First-principles data

gaseous AlH2Ph, name: dihydrido(phenyl)aluminium
functional: ωB97X-D3(BJ)
zero point energy (ZPE): 2.854 eV

MoOI3 adsorbate on Mo(321)
functional: rev-vdW-DF2
remark: a pose with a barely broken bond is lower; some starts fell apart, so it may be short-lived
zero-point energy change on adsorption (ΔZPE): 0.01 eV
Bader charge on the adsorbate (net): -1.60 e
work function change upon adsorption at one adsorbate per 1.11 nm²: -0.09 eV
highest harmonic wavenumber of the adsorbate: 509 cm-1

initially bare wurtzite ZnO(10-10), after replacing 4.5 O per nm² by S, 1.34 nm² cell
functional: RPBE//r2SCAN+rVV10
change in the vacuum level from the unmodified surface, with potentials aligned deep in the slab: 0.68 eV

the gas-phase dissociative electron attachment e⁻ + PtF5 → PtF4 + F⁻
functional: ωB97M-V//ωB97X-D3(BJ)
remark: not checked against measurements
thermochemical threshold at 0 K: -2.07 eV